AgPb2Nb3O10 (space group Imm2, no. 44); G₀W₀@r2SCAN; lifetime of electrons 15 eV above the conduction bottom by G0W0 0.97 fs